Relaxed structures from a DFT study of Ni at the Σ11 (332)[1-10] symmetric tilt grain boundary in bcc Mo

They can include metastable forms and reference structures, such as a clean host or a free molecule. Learned potentials proposed many of the starting structures, and made any amorphous part.

A periodic cell (Mo151Ni), relaxed in r2SCAN with the first 24 atoms held:
152
Lattice="8.9117 5.225 0 -8.9117 5.225 0 0 0 25.9668" pbc="T T T"
Mo 0 1.098 0.653
Mo -4.456 6.323 0.653
Mo 0 6.323 0.653
Mo 4.456 6.323 0.653
Mo -6.684 4.911 0.96
Mo -2.228 4.911 0.96
Mo 2.228 4.911 0.96
Mo 6.684 4.911 0.96
Mo -4.456 3.46 1.868
Mo 0 3.46 1.868
Mo 4.456 3.46 1.868
Mo 0 8.685 1.868
Mo 0 0.848 24.099
Mo -4.456 6.073 24.099
Mo 0 6.073 24.099
Mo 4.456 6.073 24.099
Mo -2.228 2.299 25.007
Mo 2.228 2.299 25.007
Mo -2.228 7.524 25.007
Mo 2.228 7.524 25.007
Mo -4.456 3.711 25.314
Mo 0 3.711 25.314
Mo 4.456 3.711 25.314
Mo 0 8.936 25.314
Mo -2.229 2.039 2.457
Mo 2.228 2.041 2.457
Mo -2.229 7.264 2.454
Mo 2.227 7.264 2.458
Mo 0.001 0.598 3.151
Mo -4.457 5.823 3.151
Mo 0 5.824 3.152
Mo 4.454 5.822 3.151
Mo -6.685 4.42 3.788
Mo -2.228 4.42 3.791
Mo 2.227 4.418 3.789
Mo 6.684 4.42 3.79
Mo -4.455 2.99 4.497
Mo -0.002 2.99 4.496
Mo 4.458 2.992 4.495
Mo -0.003 8.217 4.494
Mo -2.227 1.573 5.142
Mo 2.231 1.574 5.146
Mo -2.227 6.798 5.147
Mo 2.23 6.799 5.146
Mo 0.005 0.147 5.828
Mo -4.458 5.372 5.827
Mo 0.003 5.372 5.829
Mo 4.453 5.372 5.827
Mo -6.678 3.951 6.495
Mo -2.225 3.954 6.498
Mo 2.225 3.952 6.496
Mo 6.687 3.955 6.494
Mo 0 2.527 7.167
Mo -4.453 7.755 7.167
Mo 0.002 7.754 7.166
Mo 4.464 7.752 7.168
Mo -2.227 6.331 7.844
Mo 6.685 6.326 7.845
Mo -6.676 6.333 7.852
Mo 2.226 6.334 7.852
Mo -4.446 4.914 8.508
Mo -0.003 4.915 8.508
Mo 4.454 4.912 8.499
Mo 0.012 10.138 8.499
Mo -2.222 3.465 9.208
Mo 2.224 3.482 9.197
Mo -2.224 8.718 9.192
Mo 2.241 8.707 9.198
Mo -0.003 2.074 9.838
Mo -4.436 7.31 9.839
Mo -0.012 7.31 9.837
Mo 4.469 7.299 9.838
Mo 6.689 5.813 10.559
Mo -6.65 5.877 10.552
Mo -2.223 5.885 10.558
Mo 2.207 5.877 10.551
Mo 4.433 4.456 11.125
Mo 0.032 9.681 11.126
Mo -4.451 4.459 11.159
Mo 0.008 4.46 11.161
Ni -2.224 8.413 11.932
Mo -2.225 2.988 11.964
Mo 2.246 2.985 11.955
Mo 2.215 8.21 11.955
Mo 0.011 1.567 12.345
Mo 4.455 6.792 12.344
Mo -4.4 6.83 12.37
Mo -0.049 6.831 12.368
Mo -2.225 5.532 13.378
Mo -4.449 4.087 13.65
Mo -0.011 4.088 13.65
Mo 4.538 4.057 13.616
Mo -0.081 9.28 13.617
Mo -6.702 5.462 13.862
Mo 2.248 5.462 13.865
Mo 6.686 5.542 13.931
Mo -0.005 1.683 14.873
Mo -4.494 6.896 14.895
Mo 0.036 6.895 14.895
Mo 4.461 6.908 14.871
Mo -2.229 3.136 15.403
Mo 2.237 3.143 15.395
Mo -2.228 8.312 15.373
Mo 2.218 8.366 15.398
Mo -4.454 4.579 16.139
Mo -0.004 4.579 16.14
Mo 4.46 4.575 16.122
Mo -0.004 9.8 16.121
Mo -2.231 5.995 16.744
Mo -6.699 5.995 16.764
Mo 2.241 5.995 16.764
Mo 6.683 5.987 16.766
Mo 0.001 2.206 17.466
Mo -4.455 7.434 17.468
Mo 0.001 7.434 17.468
Mo 4.456 7.43 17.466
Mo -2.229 3.631 18.116
Mo 2.229 3.634 18.109
Mo -2.229 8.853 18.107
Mo 2.226 8.859 18.109
Mo -4.456 5.065 18.794
Mo 0.001 5.066 18.795
Mo 4.46 5.065 18.796
Mo -0.003 10.29 18.796
Mo -6.687 6.495 19.47
Mo -2.228 6.496 19.466
Mo 2.229 6.495 19.47
Mo 6.684 6.499 19.468
Mo -4.458 2.702 20.143
Mo 0.002 2.702 20.142
Mo 4.455 2.701 20.14
Mo 0.001 7.926 20.141
Mo -6.683 4.135 20.817
Mo -2.228 4.137 20.815
Mo 2.229 4.136 20.817
Mo 6.684 4.132 20.818
Mo -0.002 0.336 21.472
Mo -4.455 5.564 21.47
Mo -0.003 5.563 21.47
Mo 4.457 5.561 21.471
Mo -2.227 1.77 22.175
Mo 2.228 1.771 22.178
Mo -2.227 6.998 22.177
Mo 2.229 6.997 22.178
Mo -4.457 3.187 22.813
Mo 0 3.187 22.813
Mo 4.454 3.186 22.813
Mo -0.001 8.411 22.813
Mo -6.684 4.634 23.512
Mo -2.228 4.633 23.512
Mo 2.228 4.634 23.511
Mo 6.683 4.634 23.514

A periodic cell (Mo151Ni), relaxed in r2SCAN with the first 24 atoms held:
152
Lattice="8.9117 5.225 0 -8.9117 5.225 0 0 0 25.9668" pbc="T T T"
Mo 0 1.098 0.653
Mo -4.456 6.323 0.653
Mo 0 6.323 0.653
Mo 4.456 6.323 0.653
Mo -6.684 4.911 0.96
Mo -2.228 4.911 0.96
Mo 2.228 4.911 0.96
Mo 6.684 4.911 0.96
Mo -4.456 3.46 1.868
Mo 0 3.46 1.868
Mo 4.456 3.46 1.868
Mo 0 8.685 1.868
Mo 0 0.848 24.099
Mo -4.456 6.073 24.099
Mo 0 6.073 24.099
Mo 4.456 6.073 24.099
Mo -2.228 2.299 25.007
Mo 2.228 2.299 25.007
Mo -2.228 7.524 25.007
Mo 2.228 7.524 25.007
Mo -4.456 3.711 25.314
Mo 0 3.711 25.314
Mo 4.456 3.711 25.314
Mo 0 8.936 25.314
Mo -2.229 1.997 2.454
Mo 2.227 1.999 2.451
Mo -2.228 7.224 2.452
Mo 2.227 7.222 2.454
Mo -0.001 0.551 3.16
Mo -4.456 5.775 3.161
Mo -0.001 5.775 3.161
Mo 4.456 5.774 3.16
Mo 2.225 4.349 3.8
Mo 6.687 4.349 3.8
Mo -6.685 4.35 3.798
Mo -2.226 4.351 3.798
Mo -4.458 2.91 4.497
Mo 0.003 2.908 4.498
Mo 4.453 2.906 4.489
Mo -0.006 8.133 4.499
Mo -2.22 1.472 5.16
Mo 2.225 1.47 5.157
Mo -2.226 6.695 5.158
Mo 2.22 6.697 5.16
Mo 0.008 0.035 5.845
Mo -4.457 5.253 5.839
Mo -0.011 5.26 5.846
Mo 4.454 5.258 5.825
Mo -2.221 3.814 6.505
Mo 2.223 3.813 6.512
Mo -2.227 9.039 6.513
Mo 2.218 9.039 6.507
Mo -4.457 7.616 7.126
Mo 0.022 2.383 7.186
Mo -0.021 7.608 7.186
Mo 4.456 7.581 7.154
Mo -6.645 6.176 7.908
Mo -2.274 6.176 7.908
Mo 2.217 6.154 7.872
Mo 6.69 6.154 7.872
Mo -4.456 4.687 8.472
Mo -0.011 4.746 8.51
Mo 4.455 4.721 8.47
Mo 0.009 9.972 8.51
Mo -2.222 3.285 9.199
Mo 2.22 8.511 9.2
Mo 2.276 3.27 9.277
Mo -2.278 8.496 9.277
Ni -4.463 6.915 9.563
Mo 0.005 1.854 9.806
Mo 4.452 7.031 9.778
Mo -0.012 7.079 9.806
Mo -2.259 5.61 10.742
Mo 2.247 5.603 10.672
Mo 6.664 5.605 10.674
Mo -6.651 5.606 10.76
Mo 4.455 4.062 10.927
Mo -4.456 4.152 10.945
Mo 0.019 4.183 11.005
Mo -0.022 9.407 11.002
Mo -4.447 6.813 12.059
Mo 0.004 1.496 12.303
Mo 0.011 6.72 12.303
Mo 4.462 6.761 12.275
Mo -2.218 2.923 12.563
Mo 2.215 2.909 12.62
Mo -2.197 8.131 12.613
Mo 2.236 8.149 12.566
Mo 4.467 4.359 13.438
Mo 0.001 4.331 13.53
Mo -4.446 4.407 13.452
Mo 0.024 9.557 13.527
Mo -6.655 5.772 14.065
Mo -2.236 5.769 14.063
Mo 2.239 5.758 14.078
Mo 6.693 5.757 14.077
Mo -4.446 7.209 14.727
Mo 0.004 1.963 14.796
Mo 0.015 7.189 14.795
Mo 4.466 7.205 14.763
Mo -2.231 3.37 15.412
Mo 2.25 3.367 15.414
Mo -2.23 8.592 15.411
Mo 2.249 8.595 15.412
Mo -4.447 4.798 16.099
Mo 0.006 4.786 16.123
Mo 4.464 4.79 16.104
Mo 0.012 10.011 16.122
Mo -6.668 6.2 16.761
Mo -2.229 6.201 16.76
Mo 2.243 6.197 16.768
Mo 6.685 6.196 16.768
Mo -4.448 7.616 17.438
Mo 4.464 7.618 17.448
Mo 0.007 2.391 17.455
Mo 0.007 7.616 17.455
Mo -2.225 3.802 18.115
Mo 2.236 3.801 18.116
Mo -2.224 9.026 18.116
Mo 2.238 9.027 18.114
Mo -4.451 5.218 18.788
Mo 0.004 5.22 18.793
Mo 4.461 5.215 18.788
Mo 0.006 10.444 18.793
Mo -2.225 1.409 19.47
Mo 2.234 1.409 19.468
Mo -2.226 6.633 19.468
Mo 2.233 6.634 19.47
Mo -4.453 2.818 20.133
Mo 0.002 2.818 20.136
Mo 4.459 2.818 20.137
Mo 0.003 8.044 20.136
Mo -6.681 4.238 20.817
Mo -2.226 4.238 20.817
Mo 2.231 4.237 20.817
Mo 6.686 4.237 20.817
Mo 0.001 0.419 21.47
Mo -4.455 5.644 21.47
Mo 0.001 5.644 21.47
Mo 4.456 5.644 21.471
Mo -2.227 1.841 22.174
Mo 2.229 1.842 22.174
Mo -2.227 7.067 22.174
Mo 2.229 7.066 22.174
Mo -4.455 3.234 22.814
Mo 0.001 3.234 22.815
Mo 4.456 3.235 22.813
Mo 0 8.459 22.815
Mo -6.683 4.672 23.507
Mo -2.228 4.672 23.507
Mo 2.228 4.672 23.509
Mo 6.684 4.672 23.508

A slab (Mo151Ni), relaxed in r2SCAN with the first 24 atoms held:
152
Lattice="8.9117 5.225 0 -8.9117 5.225 0 0 0 37.54" pbc="T T F"
Mo -0.002 0.821 16.909
Mo -4.458 6.046 16.909
Mo -0.002 6.046 16.909
Mo 4.454 6.046 16.909
Mo -2.23 2.281 17.808
Mo 2.226 2.281 17.808
Mo -2.23 7.506 17.808
Mo 2.226 7.506 17.808
Mo -4.458 3.699 18.123
Mo -0.002 3.699 18.123
Mo 4.454 3.699 18.123
Mo -0.002 8.924 18.123
Mo -0.002 1.111 19.419
Mo -4.458 6.336 19.419
Mo -0.002 6.336 19.419
Mo 4.454 6.336 19.419
Mo -6.686 4.928 19.713
Mo -2.23 4.928 19.713
Mo 2.226 4.928 19.713
Mo 6.682 4.928 19.713
Mo -4.458 3.476 20.641
Mo -0.002 3.476 20.641
Mo 4.454 3.476 20.641
Mo -0.002 8.701 20.641
Mo -4.458 4.199 6.486
Mo -0.002 4.199 6.486
Mo 4.454 4.199 6.486
Mo -0.002 9.424 6.486
Mo -6.687 5.541 7.046
Mo -2.231 5.541 7.046
Mo 2.225 5.541 7.046
Mo 6.681 5.541 7.046
Mo -0.002 1.807 7.62
Mo -4.458 7.032 7.62
Mo -0.002 7.032 7.62
Mo 4.454 7.032 7.62
Mo -2.228 3.155 8.18
Mo 2.228 3.155 8.18
Mo -2.228 8.38 8.18
Mo 2.228 8.38 8.18
Mo -4.457 4.622 8.909
Mo -0.001 4.622 8.909
Mo 4.455 4.622 8.909
Mo -0.001 9.847 8.909
Mo -6.685 6.01 9.569
Mo -2.229 6.01 9.569
Mo 2.227 6.01 9.569
Mo 6.682 6.01 9.569
Mo 0 2.244 10.251
Mo -4.456 7.469 10.251
Mo 0 7.469 10.251
Mo 4.456 7.469 10.251
Mo -2.231 3.654 10.927
Mo 2.225 3.654 10.927
Mo -2.231 8.879 10.927
Mo 2.225 8.879 10.927
Mo -4.457 5.084 11.63
Mo -0.001 5.084 11.63
Mo 4.455 5.084 11.63
Mo -0.001 10.309 11.63
Mo -6.686 6.516 12.287
Mo -2.23 6.516 12.287
Mo 2.225 6.516 12.287
Mo 6.681 6.516 12.287
Mo -4.459 2.72 12.956
Mo -0.003 2.72 12.956
Mo 4.453 2.72 12.955
Mo -0.003 7.945 12.956
Mo -6.686 4.139 13.64
Mo -2.23 4.139 13.64
Mo 2.226 4.139 13.64
Mo 6.682 4.139 13.64
Mo -0.003 0.335 14.275
Mo -4.459 5.56 14.275
Mo -0.003 5.56 14.275
Mo 4.453 5.56 14.276
Mo -2.23 1.766 14.979
Mo 2.226 1.766 14.979
Mo -2.231 6.99 14.979
Mo 2.226 6.99 14.979
Mo -4.459 3.174 15.619
Mo -0.003 3.174 15.619
Mo 4.453 3.173 15.62
Mo -0.003 8.399 15.62
Mo -6.687 4.621 16.31
Mo -2.231 4.621 16.31
Mo 2.225 4.621 16.31
Mo 6.681 4.621 16.31
Mo -2.231 2.045 21.228
Mo 2.226 2.043 21.226
Mo -2.231 7.269 21.225
Mo 2.224 7.27 21.228
Mo -0.003 0.599 21.922
Mo -4.459 5.822 21.92
Mo -0.005 5.824 21.922
Mo 4.452 5.824 21.921
Mo -6.686 4.415 22.561
Mo -2.23 4.415 22.562
Mo 2.225 4.415 22.559
Mo 6.682 4.415 22.559
Mo -4.459 2.985 23.267
Mo -0.004 2.984 23.263
Mo 4.453 2.986 23.26
Mo -0.003 8.21 23.264
Mo -2.232 1.563 23.899
Mo 2.229 1.564 23.902
Mo -2.233 6.789 23.902
Mo 2.227 6.788 23.899
Mo -0.004 0.144 24.582
Mo -4.459 5.368 24.584
Mo -0.001 5.368 24.583
Mo 4.454 5.363 24.583
Mo -6.687 3.937 25.254
Mo -2.229 3.937 25.254
Mo 2.222 3.939 25.252
Mo 6.684 3.938 25.253
Mo -0.003 2.506 25.909
Mo -4.457 7.735 25.911
Mo 0 7.732 25.908
Mo 4.455 7.738 25.912
Mo -6.69 6.297 26.608
Mo -2.226 6.298 26.609
Mo 2.229 6.298 26.614
Mo 6.679 6.299 26.613
Mo -4.456 4.89 27.301
Mo -0.004 4.893 27.292
Mo 4.455 4.893 27.285
Mo 0.003 10.117 27.293
Mo -2.229 3.44 27.975
Mo 2.218 3.423 27.986
Mo -2.219 8.65 27.986
Mo 2.226 8.662 27.974
Mo 0 2.036 28.623
Mo -4.457 7.269 28.571
Mo -0.003 7.261 28.624
Mo 4.456 7.263 28.632
Mo -6.642 5.823 29.37
Mo -2.271 5.823 29.37
Mo 2.236 5.798 29.358
Mo 6.674 5.799 29.357
Mo -4.458 4.433 29.938
Mo 4.455 4.429 29.905
Mo 0.004 4.458 29.918
Mo -0.008 9.683 29.918
Mo -2.231 2.97 30.485
Mo 2.18 2.969 30.505
Mo -2.183 8.195 30.507
Mo 2.226 8.194 30.484
Ni -4.455 6.933 30.863
Mo -0.009 1.622 31.045
Mo 0.001 6.846 31.045
Mo 4.453 6.823 31.049

A slab (Mo151Ni), relaxed in r2SCAN with the first 24 atoms held:
152
Lattice="8.9117 5.225 0 -8.9117 5.225 0 0 0 37.54" pbc="T T F"
Mo -0.002 0.821 16.909
Mo -4.458 6.046 16.909
Mo -0.002 6.046 16.909
Mo 4.454 6.046 16.909
Mo -2.23 2.281 17.808
Mo 2.226 2.281 17.808
Mo -2.23 7.506 17.808
Mo 2.226 7.506 17.808
Mo -4.458 3.699 18.123
Mo -0.002 3.699 18.123
Mo 4.454 3.699 18.123
Mo -0.002 8.924 18.123
Mo -0.002 1.111 19.419
Mo -4.458 6.336 19.419
Mo -0.002 6.336 19.419
Mo 4.454 6.336 19.419
Mo -6.686 4.928 19.713
Mo -2.23 4.928 19.713
Mo 2.226 4.928 19.713
Mo 6.682 4.928 19.713
Mo -4.458 3.476 20.641
Mo -0.002 3.476 20.641
Mo 4.454 3.476 20.641
Mo -0.002 8.701 20.641
Mo -4.458 4.198 6.487
Mo -0.003 4.198 6.487
Mo 4.454 4.198 6.487
Mo -0.002 9.423 6.487
Mo -6.687 5.54 7.046
Mo -2.231 5.54 7.046
Mo 2.225 5.539 7.046
Mo 6.681 5.539 7.046
Mo -0.002 1.806 7.62
Mo -4.458 7.031 7.62
Mo -0.002 7.031 7.62
Mo 4.454 7.031 7.62
Mo -2.228 3.154 8.18
Mo 2.228 3.154 8.18
Mo -2.228 8.379 8.18
Mo 2.228 8.379 8.18
Mo -4.457 4.621 8.91
Mo -0.001 4.621 8.91
Mo 4.455 4.621 8.91
Mo -0.001 9.845 8.91
Mo -6.685 6.009 9.569
Mo -2.229 6.009 9.569
Mo 2.226 6.009 9.569
Mo 6.682 6.009 9.569
Mo 0 2.243 10.252
Mo -4.456 7.468 10.252
Mo 0 7.468 10.252
Mo 4.455 7.468 10.252
Mo -2.231 3.653 10.927
Mo 2.225 3.653 10.927
Mo -2.231 8.878 10.927
Mo 2.225 8.878 10.927
Mo -4.457 5.083 11.63
Mo -0.001 5.083 11.63
Mo 4.455 5.083 11.63
Mo -0.001 10.308 11.63
Mo -6.686 6.515 12.287
Mo -2.231 6.515 12.287
Mo 2.225 6.515 12.287
Mo 6.681 6.515 12.287
Mo -4.459 2.719 12.956
Mo -0.003 2.719 12.956
Mo 4.453 2.719 12.956
Mo -0.003 7.944 12.956
Mo -6.686 4.138 13.64
Mo -2.23 4.138 13.64
Mo 2.226 4.138 13.64
Mo 6.682 4.138 13.64
Mo -0.003 0.335 14.276
Mo -4.459 5.56 14.276
Mo -0.003 5.56 14.276
Mo 4.453 5.56 14.276
Mo -2.23 1.765 14.979
Mo 2.225 1.765 14.979
Mo -2.23 6.99 14.979
Mo 2.226 6.99 14.979
Mo -4.459 3.173 15.62
Mo -0.003 3.173 15.62
Mo 4.453 3.173 15.62
Mo -0.003 8.398 15.62
Mo -6.687 4.621 16.311
Mo -2.231 4.621 16.311
Mo 2.225 4.621 16.311
Mo 6.681 4.621 16.311
Mo -2.231 2.046 21.225
Mo 2.224 2.045 21.229
Mo -2.231 7.269 21.225
Mo 2.225 7.27 21.229
Mo -0.004 0.599 21.92
Mo -4.458 5.823 21.921
Mo -0.004 5.823 21.922
Mo 4.453 5.824 21.92
Mo -6.685 4.416 22.561
Mo -2.23 4.415 22.562
Mo 2.224 4.415 22.561
Mo 6.681 4.417 22.556
Mo -4.458 2.985 23.267
Mo -0.004 2.985 23.268
Mo 4.453 2.986 23.267
Mo -0.004 8.211 23.268
Mo -2.23 1.563 23.902
Mo 2.223 1.564 23.896
Mo -2.23 6.789 23.899
Mo 2.229 6.789 23.897
Mo 0.002 0.144 24.584
Mo -4.46 5.365 24.585
Mo -0.002 5.365 24.586
Mo 4.449 5.37 24.585
Mo 6.682 3.942 25.249
Mo -6.684 3.942 25.257
Mo -2.231 3.948 25.259
Mo 2.222 3.942 25.258
Mo 0.001 2.506 25.917
Mo -4.469 7.724 25.898
Mo 0.01 7.724 25.897
Mo 4.453 7.731 25.919
Mo -6.678 6.302 26.62
Mo -2.232 6.305 26.614
Mo 2.218 6.303 26.62
Mo 6.68 6.322 26.607
Mo -4.45 4.885 27.307
Mo -0.009 4.885 27.308
Mo 4.454 4.887 27.3
Mo 0.001 10.112 27.301
Mo -2.23 8.698 27.856
Mo -2.23 3.413 27.973
Mo 2.23 3.43 27.981
Mo 2.223 8.655 27.98
Mo -0.003 2.028 28.64
Mo -4.415 7.276 28.622
Mo -0.044 7.276 28.62
Mo 4.456 7.252 28.641
Mo 6.682 5.747 29.34
Mo -6.656 5.819 29.36
Mo -2.23 5.761 29.4
Mo 2.199 5.818 29.359
Mo 4.461 4.44 29.936
Mo -0.008 9.666 29.935
Mo -4.471 4.47 29.952
Mo 0.011 4.471 29.951
Ni -2.23 8.196 30.232
Mo -2.231 2.948 30.494
Mo 2.257 2.938 30.492
Mo 2.194 8.163 30.491
Mo -4.413 6.866 31.024
Mo -0.05 6.865 31.022
Mo -0.012 1.596 31.05
Mo 4.46 6.819 31.05

A slab (Mo151Ni), relaxed in r2SCAN with the first 24 atoms held:
152
Lattice="8.9117 5.225 0 -8.9117 5.225 0 0 0 37.54" pbc="T T F"
Mo -0.002 0.821 16.909
Mo -4.458 6.046 16.909
Mo -0.002 6.046 16.909
Mo 4.454 6.046 16.909
Mo -2.23 2.281 17.808
Mo 2.226 2.281 17.808
Mo -2.23 7.506 17.808
Mo 2.226 7.506 17.808
Mo -4.458 3.699 18.123
Mo -0.002 3.699 18.123
Mo 4.454 3.699 18.123
Mo -0.002 8.924 18.123
Mo -0.002 1.111 19.419
Mo -4.458 6.336 19.419
Mo -0.002 6.336 19.419
Mo 4.454 6.336 19.419
Mo -6.686 4.928 19.713
Mo -2.23 4.928 19.713
Mo 2.226 4.928 19.713
Mo 6.682 4.928 19.713
Mo -4.458 3.476 20.641
Mo -0.002 3.476 20.641
Mo 4.454 3.476 20.641
Mo -0.002 8.701 20.641
Mo -4.458 4.198 6.487
Mo -0.002 4.199 6.487
Mo 4.453 4.199 6.487
Mo -0.003 9.423 6.487
Mo -6.687 5.54 7.046
Mo -2.231 5.54 7.046
Mo 2.225 5.54 7.046
Mo 6.681 5.54 7.046
Mo -0.002 1.806 7.62
Mo -4.458 7.032 7.62
Mo -0.002 7.032 7.62
Mo 4.454 7.032 7.62
Mo -2.228 3.154 8.18
Mo 2.228 3.154 8.18
Mo -2.228 8.379 8.18
Mo 2.228 8.379 8.18
Mo -4.457 4.621 8.91
Mo -0.001 4.621 8.91
Mo 4.455 4.621 8.91
Mo -0.001 9.846 8.91
Mo -6.685 6.01 9.569
Mo -2.229 6.01 9.569
Mo 2.226 6.01 9.569
Mo 6.682 6.01 9.569
Mo 0 2.243 10.252
Mo -4.456 7.468 10.252
Mo -0.001 7.468 10.252
Mo 4.455 7.468 10.252
Mo -2.231 3.654 10.927
Mo 2.225 3.654 10.927
Mo -2.231 8.879 10.927
Mo 2.225 8.879 10.927
Mo -4.457 5.083 11.63
Mo -0.001 5.083 11.63
Mo 4.455 5.083 11.63
Mo -0.001 10.309 11.63
Mo -6.686 6.515 12.287
Mo -2.231 6.515 12.287
Mo 2.225 6.515 12.287
Mo 6.681 6.515 12.287
Mo -4.459 2.719 12.956
Mo -0.003 2.719 12.956
Mo 4.453 2.719 12.956
Mo -0.003 7.944 12.956
Mo -6.686 4.138 13.64
Mo -2.23 4.139 13.64
Mo 2.226 4.138 13.64
Mo 6.682 4.138 13.64
Mo -0.003 0.335 14.276
Mo -4.459 5.56 14.276
Mo -0.003 5.56 14.276
Mo 4.453 5.56 14.276
Mo -2.23 1.766 14.979
Mo 2.225 1.766 14.979
Mo -2.23 6.99 14.979
Mo 2.225 6.99 14.979
Mo -4.459 3.173 15.62
Mo -0.003 3.174 15.62
Mo 4.453 3.173 15.62
Mo -0.003 8.399 15.62
Mo -6.687 4.621 16.31
Mo -2.231 4.621 16.311
Mo 2.225 4.621 16.31
Mo 6.681 4.621 16.31
Mo -2.231 2.048 21.226
Mo 2.224 2.046 21.227
Mo -2.23 7.271 21.229
Mo 2.225 7.272 21.226
Mo -0.003 0.599 21.922
Mo -4.459 5.824 21.921
Mo -0.004 5.823 21.923
Mo 4.453 5.825 21.918
Mo -6.686 4.415 22.564
Mo -2.231 4.416 22.564
Mo 2.225 4.417 22.559
Mo 6.681 4.417 22.559
Mo -4.459 2.986 23.268
Mo -0.004 2.984 23.266
Mo 4.453 2.985 23.264
Mo -0.001 8.209 23.266
Mo -2.227 1.564 23.903
Mo 2.224 1.563 23.9
Mo -2.229 6.789 23.901
Mo 2.223 6.789 23.903
Mo -0.003 0.143 24.587
Mo -4.459 5.373 24.588
Mo -0.003 5.368 24.587
Mo 4.453 5.37 24.577
Mo 2.215 3.936 25.246
Mo 6.692 3.935 25.247
Mo -6.689 3.94 25.257
Mo -2.226 3.939 25.256
Mo 0.003 2.512 25.924
Mo -4.457 7.739 25.912
Mo -0.006 7.737 25.924
Mo 4.454 7.744 25.903
Mo -6.685 6.3 26.616
Mo -2.233 6.3 26.617
Mo 2.228 6.302 26.617
Mo 6.681 6.301 26.617
Mo 4.453 4.884 27.193
Mo -4.455 4.873 27.278
Mo 0.006 4.895 27.303
Mo -0.005 10.12 27.303
Mo -2.236 3.432 27.983
Mo 2.258 3.457 27.991
Mo -2.261 8.681 27.992
Mo 2.236 8.657 27.981
Mo 0.012 2.055 28.636
Mo -4.458 7.245 28.626
Mo 4.457 7.219 28.601
Mo -0.012 7.28 28.634
Mo -6.684 5.815 29.354
Mo -2.226 5.817 29.354
Mo 2.216 5.816 29.392
Mo 6.702 5.815 29.392
Ni 4.46 4.468 29.651
Mo -4.456 4.452 29.943
Mo 0.002 4.465 29.934
Mo -0.002 9.688 29.933
Mo -2.268 2.959 30.505
Mo 2.252 2.96 30.468
Mo -2.256 8.183 30.467
Mo 2.268 8.185 30.503
Mo -4.46 6.826 31.033
Mo 4.449 6.793 30.981
Mo -0.002 6.857 31.049
Mo 0.007 1.635 31.05
